Calculated properties

Q: What does HSE06 give for F on O's site next to a vacancy of O in alpha-quartz SiO2 (space group P3221) (net spin 1 μB at charge 0 and 0 μB at charge -1, in a metastable form at charge 0) (remark: it has rearranged away from the named sites; one vibration describes it poorly; such values missed their lab check)?
A: The Huang–Rhys factor in charge state 0, starting from the geometry of charge state -1 is 98, the effective phonon frequency ħΩ for charge state 0 in the 0/-1 configuration coordinate diagram is 22 meV, the Huang–Rhys factor in charge state -1, starting from the geometry of charge state 0 is 85, the effective phonon frequency ħΩ for charge state -1 in the 0/-1 configuration coordinate diagram is 36 meV and the emission bandwidth at 0 K for hole capture by a center of charge -1 is 0.64 eV.

Q: What does DD-r2SCAN give for P replacing O in wurtzite zinc monoxide (space group #186) (net spin 0 μB at charge +7 and 1 μB at charge +6) (remark: it has rearranged away from the named sites; the same atoms are lower as another defect; an unsure charge correction; one vibration describes it poorly; such values missed their lab check)?
A: The Huang–Rhys factor in charge state +7, starting from the geometry of charge state +6 is 75, the effective phonon frequency ħΩ for charge state +7 in the +7/+6 configuration coordinate diagram is 16 meV and the effective phonon frequency ħΩ for charge state +6 in the +7/+6 configuration coordinate diagram is 23 meV.

Q: What does HSE06 give for Au replacing Zr in monoclinic zirconium(IV) oxide (space group #14) (net spin 1 μB at charge -2 and 0 μB at charge -3, in a metastable form at charge -2) (remark: it has rearranged away from the named sites; one vibration describes it poorly; such values missed their lab check)?
A: The Huang–Rhys factor in charge state -2, starting from the geometry of charge state -3 is 90, the effective phonon frequency ħΩ for charge state -2 in the -2/-3 configuration coordinate diagram is 16 meV, the Huang–Rhys factor in charge state -3, starting from the geometry of charge state -2 is 86 and the effective phonon frequency ħΩ for charge state -3 in the -2/-3 configuration coordinate diagram is 17 meV.

Q: What does r2SCAN give for C on O's site in MgO (space group Fm-3m) (net spin 2 μB at charge +2 and 3 μB at charge +1) (remark: one charge is never the lowest (negative U); one vibration describes it poorly; from an extrapolated curve; such values missed their lab check)?
A: The Huang–Rhys factor in charge state +2, starting from the geometry of charge state +1 is 20 and the Huang–Rhys factor in charge state +1, starting from the geometry of charge state +2 is 120.

Task: estimate the HSE06 result for C on O's site next to a vacancy of O in beta-Ga2O3 (space group C2/m) (on the O site with 4 Ga neighbours at a mean 2.01 Å and the O site with 3 Ga neighbours at a mean 1.87 Å, net spin 0 μB at charge +2 and 1 μB at charge +1, in a metastable form at charge +1) (remark: one charge is never the lowest (negative U); one vibration describes it poorly; from an extrapolated curve; such values missed their lab check).
Answer: Huang–Rhys factor in charge state +1, starting from the geometry of charge state +2 70

Q: What does r2SCAN give for an As vacancy adjacent to Be replacing Ga in zinc blende gallium monoarsenide (net spin 0 μB at charge 0 and 1 μB at charge -1, in a metastable form at charge 0) (remark: one charge is never the lowest (negative U); one vibration describes it poorly; such values missed their lab check)?
A: The Huang–Rhys factor in charge state 0, starting from the geometry of charge state -1 is 30, the effective phonon frequency ħΩ for charge state 0 in the 0/-1 configuration coordinate diagram is 11 meV, the Huang–Rhys factor in charge state -1, starting from the geometry of charge state 0 is 38, the effective phonon frequency ħΩ for charge state -1 in the 0/-1 configuration coordinate diagram is 12 meV and the emission bandwidth at 0 K for hole capture by a center of charge -1 is 0.12 eV.

Task: estimate the r2SCAN result for a N vacancy adjacent to Si replacing Al in wurtzite aluminium nitride (net spin 0 μB at charge -2 and 1 μB at charge -3) (remark: one charge is never the lowest (negative U); one vibration describes it poorly; such values missed their lab check).
Answer: Huang–Rhys factor in charge state -2, starting from the geometry of charge state -3 22, effective phonon frequency ħΩ for charge state -2 in the -2/-3 configuration coordinate diagram 38 meV, Huang–Rhys factor in charge state -3, starting from the geometry of charge state -2 28, effective phonon frequency ħΩ for charge state -3 in the -2/-3 configuration coordinate diagram 34 meV and emission bandwidth at 0 K for hole capture by a center of charge -3 0.40 eV

Task: estimate the DD-r2SCAN result for Ni replacing La in A-type lanthanum sesquioxide (net spin 5 μB at charge +2 and 4 μB at charge +1) (remark: the same atoms are lower as another defect; the spin is unsure; one vibration describes it poorly; such values missed their lab check).
Answer: Huang–Rhys factor in charge state +2, starting from the geometry of charge state +1 51, effective phonon frequency ħΩ for charge state +2 in the +2/+1 configuration coordinate diagram 16 meV, Huang–Rhys factor in charge state +1, starting from the geometry of charge state +2 55, effective phonon frequency ħΩ for charge state +1 in the +2/+1 configuration coordinate diagram 20 meV and emission FWHM at 0 K for electron capture in charge state +2 0.44 eV

Q: What does DD-r2SCAN give for As replacing O in bixbyite diindium trioxide (space group #206) (net spin 0 μB at charge +3 and 1 μB at charge +2, in a metastable form at charge +3) (remark: it has rearranged away from the named sites; a lower electronic state was found; one charge is never the lowest (negative U); one vibration describes it poorly; such values missed their lab check)?
A: The Huang–Rhys factor in charge state +3, starting from the geometry of charge state +2 is 45, the effective phonon frequency ħΩ for charge state +3 in the +3/+2 configuration coordinate diagram is 51 meV and the effective phonon frequency ħΩ for charge state +2 in the +3/+2 configuration coordinate diagram is 35 meV.

Task: estimate the HSE06 result for Ge replacing Hf in hafnium zirconate (space group #7) (net spin 0 μB at charge 0 and 1 μB at charge -1) (remark: one charge is never the lowest (negative U); one vibration describes it poorly; such values missed their lab check).
Answer: Huang–Rhys factor in charge state 0, starting from the geometry of charge state -1 43, effective phonon frequency ħΩ for charge state 0 in the 0/-1 configuration coordinate diagram 39 meV and effective phonon frequency ħΩ for charge state -1 in the 0/-1 configuration coordinate diagram 28 meV

Q: What does HISS give for an interstitial Pt atom in alpha-aluminum(III) oxide (space group #167) (net spin 1 μB at charge -1 and 0 μB at charge -2, in a metastable form at charge -1) (remark: one charge is never the lowest (negative U); one vibration describes it poorly; such values missed their lab check)?
A: The Huang–Rhys factor in charge state -1, starting from the geometry of charge state -2 is 47, the effective phonon frequency ħΩ for charge state -1 in the -1/-2 configuration coordinate diagram is 35 meV, the Huang–Rhys factor in charge state -2, starting from the geometry of charge state -1 is 55, the effective phonon frequency ħΩ for charge state -2 in the -1/-2 configuration coordinate diagram is 44 meV, the emission FWHM at 0 K for electron capture in charge state -1 is 0.63 eV and the emission bandwidth at 0 K for hole capture by a center of charge -2 is 0.53 eV.

Task: estimate the r2SCAN result for an interstitial H atom adjacent to Ta replacing Hf in monoclinic hafnium(IV) oxide (space group #14) (net spin 1 μB at charge +1 and 0 μB at charge 0, in a metastable form at charge +1) (remark: one charge is never the lowest (negative U); one vibration describes it poorly; from an extrapolated curve; such values missed their lab check).
Answer: Huang–Rhys factor in charge state 0, starting from the geometry of charge state +1 48

Task: estimate the HISS result for an O vacancy in alpha-quartz germanium(IV) oxide (space group #152) (net spin 0 μB at charge +2 and 1 μB at charge +1) (remark: one charge is never the lowest (negative U); one vibration describes it poorly; an unsure charge correction; such values missed their lab check).
Answer: Huang–Rhys factor in charge state +2, starting from the geometry of charge state +1 92, effective phonon frequency ħΩ for charge state +2 in the +2/+1 configuration coordinate diagram 23 meV, effective phonon frequency ħΩ for charge state +1 in the +2/+1 configuration coordinate diagram 24 meV and emission bandwidth at 0 K for hole capture by a center of charge +1 0.51 eV

Q: What does HISS give for N on O's site in ZrSiO4 (space group I41/amd) (net spin 0 μB at charge +1 and 1 μB at charge 0) (remark: one charge is never the lowest (negative U); the same atoms are lower as another defect; a lower electronic state was found; one vibration describes it poorly; such values missed their lab check)?
A: The Huang–Rhys factor in charge state +1, starting from the geometry of charge state 0 is 29, the effective phonon frequency ħΩ for charge state +1 in the +1/0 configuration coordinate diagram is 84 meV, the Huang–Rhys factor in charge state 0, starting from the geometry of charge state +1 is 130 and the effective phonon frequency ħΩ for charge state 0 in the +1/0 configuration coordinate diagram is 39 meV.

Q: What does DD-r2SCAN give for a N self-interstitial adjacent to As replacing N in hexagonal gallium mononitride (net spin 0 μB at charge +3 and 1 μB at charge +2) (remark: it has rearranged away from the named sites; one charge is never the lowest (negative U); one vibration describes it poorly; from an extrapolated curve; such values missed their lab check)?
A: The Huang–Rhys factor in charge state +2, starting from the geometry of charge state +3 is 110.